Simulation summary

According to HSE, Mo on Cd's site in zinc-blende CdTe (space group F-43m) (with the pure elements as reservoirs) (remark: a hybrid suits this metal reservoir poorly; not checked against measurements) has a formation energy ΔE<sub>f</sub> with the Fermi level at the center of the bandgap of 2.90 eV, a lowest-formation-energy charge state at midgap of 1 e, a formation energy (charge +2, Fermi level at VBM) of 1.73 eV, a formation energy (charge +1, Fermi level at VBM) of 2.12 eV and a formation energy (charge 0, Fermi level at VBM) of 3.03 eV. According to optB86b-vdW on r2SCAN geometries, a substitutional iridium impurity at the titanium site in Ti<sub>2</sub>N (dititanium nitride) (space group P4<sub>2</sub>/mnm) (remark: not checked against measurements) has a defect formation energy of dissolved Ir, chemical potentials fixed by bulk Ir and bulk Ti of 2.26 eV. According to GGA-PBEsol, the band of the O-H stretch of hydrogen-bonded OH bonded to Si (one mode per cell) at the reacting site before the step O-MoCl4* + SiH4 → O-MoHCl3* + SiH3Cl (earlier: MoCl5 binds at O-H and loses Cl as HCl) on α-cristobalite SiO<sub>2</sub>(101) surface with 4.9 single silanol groups per nm² (cell area 1.6 nm²) has a bond length averaged over the stretching bonds of 0.985 Å. According to PBEsol ΔSCF on HSE06 geometries, a C atom (bonded to 4 Si at 1.78 to 1.87 Å; 2.7 Å from the defect's centre; 1.6 Å into the 4H-SiC from the interface at the Si face (0001) of 4H-SiC) at interstitial H (charge +1; 1.1 Å into the amorphous SiO2 from the interface at the Si face (0001) of 4H-SiC) in a stack of nitrogen-containing SiO<sub>2</sub> on the ±(0001) surfaces of 4H-SiC (remark: atoms' shifts narrowly missed their lab check; one small model of the interface) has a defect-induced shift in the C 1s binding energy of the same atom of 1.48 eV, an initial-state component of the C 1s CLS vs. the same atom in the defect-free cell of 1.59 eV and a final-state component of the C 1s CLS vs. the same atom in the defect-free cell of -0.11 eV. According to r2SCAN+rVV10, Br/Si(111), coverage 11.7 Br nm⁻², adsorbed on the clean 2×2 adatom/rest-atom reconstruction (1.53 nm² surface cell) (remark: a rebuilt layer, which a real surface needn't reach; this coverage is unstable against its neighbours, or a lower structure was missed) has a N<sub>broken</sub> (back bonds, per cell) of 14. At the ωB97M-V/SMD//B3LYP-D4 level, the aqueous oxidation of the Si-H bond of an edge Si(OH)-H group on an H-capped ten-atom silicon cage modelling the Si(100) face, by H<sub>2</sub>O<sub>2</sub> with HCl (nonconcerted oxidation, 3 additional explicit H₂O, 1 M preformed etchant complex) (remark: this method missed its lab check) shows an electronic complexation energy (reactant complex minus separated reactants) of -42.5 kJ mol⁻¹, an electronic energy of the first saddle point (Si–O bond making with H transfer) relative to the separated-reactant asymptote of -11.5 kJ mol⁻¹, an E<sub>el</sub>(INT1, adduct) − E<sub>el</sub>(separated reactants) of -18.0 kJ mol⁻¹, an electronic energy of TS2 (H transfer) relative to the separated reactants of -11.7 kJ mol⁻¹, an electronic energy of the second intermediate (adduct) relative to the isolated reactants of -13.3 kJ mol⁻¹ and an electronic energy of the third transition state relative to the separated reactants (H-O forms, Si-H breaks, O-O breaks and 2 H transfers) of 55.6 kJ/mol. According to HSE, interstitial titanium in stibnite (diantimony trisulfide) (remark: a lower state may be missing; less sure for a partly filled d or f shell; this method missed its lab check) has an ε(4+/3+) − E<sub>v</sub> of 0.75 eV and an E<sub>c</sub> − ε(4+/3+) of 1.08 eV. At the LAK on r2SCAN geometries level, an In atom (bonded to 6 O at 2.12 to 2.31 Å) in In-Ga-O in the amorphous phase (In:Ga at. ratio 1:1) (defect-free, melt-quenched sample 8) (remark: such values missed their lab check, which had only other elements; a learned potential made the glass) shows a C_Q(¹¹⁵In) of -203 MHz. According to harmonic transition-state theory on RPBE//rev-vdW-DF2, the reaction Al(N(CH3)2)2Cl* → Al(N(CH3)2)Cl* + N(CH3)2* on Al/Cu-terminated η2-CuAl(001) (axes b < c < a) (remark: the barrier may be too low, as DFT didn't follow the whole path) has a log₁₀ of the forward rate constant k<sub>f</sub> (s⁻¹) at 200 °C of 4.0, a log₁₀ of the forward rate constant k<sub>f</sub> (s⁻¹) at 300 °C of 5.7, a log₁₀ of the forward rate constant k<sub>f</sub> (s⁻¹) at 400 °C of 6.9, a 300 °C reverse rate constant per site at unit coverages, log10(k/s⁻¹) of 6.4 and a log10 of the reactive sticking probability at 300 °C of -1.1. According to LAK on r2SCAN geometries, an O atom (bonded to 3 In; 3.38 Å from the defect) at an O vacancy holding two H (charge +2; as one H on metal and a hydroxyl; the missing O was bonded to 2 In and 2 Ga; nearest metals Ga at 1.8 Å, In at 2.4 Å, Ga at 2.4 Å, In at 2.4 Å and Ga at 3.4 Å) in amorphous In-Ga oxide (In:Ga = 3:1) (remark: such values missed their lab check; a learned potential made the glass) has an oxygen-17 quadrupolar coupling C_Q of 4.35 MHz. At the harmonic transition-state theory on r2SCAN+rVV10//rev-vdW-DF2 level, the reaction Al(CH3CH(CH2)CH3)3* → Al(CH3CH(CH2)CH3)2* + CH3CH(CH2)CH3* on Al/Sc-terminated Al3Sc(111) precovered with 15.3 Al per nm² (2.03 nm² cell) (remark: the same calculation in rev-vdW-DF2 missed its lab check on clean surfaces' barriers; the surface itself rearranges; an adsorbed state may be short-lived; the layer rearranges into a higher form than its reference, and a lower one may exist; no saddle, as the path falls straight to the products; may be too fast, as any rise to the separated fragments isn't counted) shows a log₁₀ of the forward rate constant k<sub>f</sub> (s⁻¹) at 200 °C of 12.5, a log₁₀ of the forward rate constant k<sub>f</sub> (s⁻¹) at 300 °C of 12.4 and a log₁₀ of the forward rate constant k<sub>f</sub> (s⁻¹) at 400 °C of 12.4. At the HSE06-D3(BJ)//r2SCAN+rVV10 level, the reaction N-H* + Si2H6 → N-SiH2(SiH3)* + H2 (first ligand exchange) on β-Si3N4(0001) with 6.0 NH2 and 6.0 NH per nm² (1.50 nm² cell) shows a theoretical HOMO–LUMO gap of the thin slab before reaction (including surface states) of 4.14 eV, a top of the slab's occupied states referenced to vacuum before the step of -4.86 eV, a lowest unoccupied eigenvalue of the slab prior to the step (E<sub>vac</sub> = 0) of -0.72 eV, a theoretical electronic gap of the thin slab model with its surface states in the TS structure of 4.45 eV, a theoretical E<sub>gap</sub> (thin slab, incl. surface states, after reaction, any gas product removed) of 4.38 eV and a slab HOMO energy vs. vacuum after reaction (any gas-phase product removed) of -5.23 eV. According to HSE, the complex formed by antisite carbon on the silicon sublattice and a substitutional phosphorus impurity at the silicon site in 4H-carborundum (4H polytype, charge 0, spin 1/2, on the quasi-cubic site of Si and the quasi-cubic site of Si, about C1 symmetry, nucleus: C with 1 C at 1.56 Å and 3 Si at 1.89 to 1.95 Å, 1.56 Å from the atom with the most spin) (remark: this charge is never the stable one) has a ¹³C hyperfine tensor eigenvalue with the smallest absolute value of -20.1 MHz, an A(¹³C) principal value (second largest in magnitude) of -22.3 MHz, a principal ¹³C hyperfine coupling constant of largest magnitude of -24.3 MHz and a part of the ¹³C hyperfine constant a<sub>iso</sub> due to core-electron spin polarization of 1.71 MHz. At the r²SCAN level, a Ga atom (neighbours O at 1.90, 1.91, 1.92, 1.98 and 2.14 Å; nearest metal Zn at 2.78 Å) in amorphous In-Ga-Zn-O (In:Ga:Zn = 2:1:3) (defect-free, melt-quenched sample 7) (remark: not checked against measurements; a learned potential made the glass) shows a Ga 1s XPS binding energy shift (initial-state approximation) referenced to the mean of all Ga sites in the defect-free film of 0.18 eV. According to r2SCAN on HSE06 geometries, the complex formed by a substitutional indium impurity at the gallium site and interstitial fluorine in α-gallium mononitride (charge 0, spin 1/2, about C1 symmetry, nucleus: In with 4 N at 2.12 to 2.14 Å, part of the defect, 3.44 Å from the atom with the most spin) (remark: this charge is never the stable one) has a Voronoi spin population of the atom of 0.000 electrons. At the ωB97M-V//ωB97X-D3(BJ) level, the gas-phase dissociation LaCl2(NMe2)⁺ → LaCl2 + NMe2⁺ (rearranged) (remark: not checked against measurements) shows a dissociation energy D_0 of 1.94 eV. At the r2SCAN+rVV10//rev-vdW-DF2 level, SiH<sub>3</sub>N(CH<sub>3</sub>)<sub>2</sub> on tetragonal MoSi<sub>2</sub>(112), Si-terminated, precovered with PF<sub>3</sub> (4.0 nm⁻²) (surface cell area 1.24 nm²) (remark: the same calculation in rev-vdW-DF2 missed its lab check on clean surfaces; the surface itself rearranges; the layer rearranges into a lower form than its reference; an adsorbed state may be short-lived; the layer has a lower arrangement that the search missed; the search may have missed a lower arrangement of the layer) shows a chemisorption or physisorption energy (negative if bound) of -0.53 eV. According to HSE, O interstitial near the amorphous ZrO<sub>2</sub>/amorphous Al<sub>2</sub>O<sub>3</sub> interface (amorphous Al<sub>2</sub>O<sub>3</sub> layer, 5.1 Å away from interface 2, bonded to 2 oxygen when the charge is +2 and to 3 aluminum when it is -2, Fermi level at the top of the valence band of amorphous ZrO<sub>2</sub>, with respect to O<sub>2</sub> molecules) (remark: one site in one model; the defect moves or rebonds away from this site; not checked against measurements) has an E<sub>form</sub>(q = 0) of 1.09 eV and an E<sub>form</sub>(q = -1) of 3.34 eV. According to GGA-PBEsol, (K,Nb)-substituted perovskite CaTiO<sub>3</sub> with 1 K_Ca and 1 Nb_Ti in a 8-f.u. cell (P1, one SQS, σ<sub>ij</sub> = 0, pseudocubic frame with a ≤ b ≤ c) (remark: the same calculation in PBEsol on the r2SCAN+rVV10 structure missed its lab check) has an optical dielectric constant along the a axis of 6.16, a high-frequency dielectric constant along b of 6.04 and a c-axis electronic dielectric constant of 6.06. According to RPBE//rev-vdW-DF2, splitting of chemisorbed AlFI into adsorbed AlF and an iodine adatom on Al-terminated Ni<sub>2</sub>Al<sub>3</sub>(10-11) has a barrier height from the adsorbed reactant to the transition state of 0.51 eV. At the RPBE//r2SCAN+rVV10 level, the reaction Hf* + 4 F* → Hf vacancy + HfF4(g) at a top Hf atom (originally bonded to 6 F; already out on the surface, 6.3 Å from its lattice site) on fluorinated monoclinic HfO2(-111), with 18.3 F per nm² (in a rebuilt form of the surface, 1.31 nm² cell) (remark: not checked against measurements; the surface has many rebuilt forms, and lower ones may exist; the surface is metastable, as it has a lower form) shows an energy required for desorption of the etch product of 0.91 eV. According to DD-RSH-CAM, interstitial silver in B20 ruthenium monosilicide (remark: an unsure finite-size correction; a lower state may be missing; spin-orbit coupling matters here, and is left out; less sure for a partly filled d or f shell; a charge may not be stable; this method missed its lab check) has an ε(0/-) − E<sub>v</sub> of 0.28 eV and an E<sub>c</sub> − ε(0/-) of 0.19 eV. According to HSE, the complex formed by a substitutional beryllium impurity at the gallium site and a substitutional sulfur impurity at the arsenic site in CuAu-I ordered GaInAs<sub>2</sub> (space group P-4m2) (alloy with ordered site occupancies, energetically preferred defect structure taken separately for each charge) (remark: not checked against measurements) has a relaxation volume ΔV<sub>rel</sub> of the 0 charge state of -18.2 Å^3, a rate of change of formation energy with (001) in-plane biaxial tensile strain at charge 0 of 77 meV/%, a minimum strain derivative of the defect formation energy over orientations, uniaxial tension along [100] of the tetragonal cell, charge state 0 of 33 meV/% and a max. dE_f/dε over orientations (uniaxial stress ∥ [100], tetragonal cell, tensile ε > 0, q = 0) of 42 meV/%. At the ωB97M(2) with measured sublimation enthalpies level, the reaction Rh(acac)(cod)(g) + BH3(g) → Rh(s) + BH2OC(CH3)(CHC(CH3)(O))(g) + 19/20 CHCCHCHCCH(g) + 23/10 CH4(g) (acac: acetylacetonate, cod: 1,5-cyclooctadiene) (remark: the same calculation in ωB97M-V missed its lab check) shows an enthalpy change of the reaction at 298 K of 0.78 eV.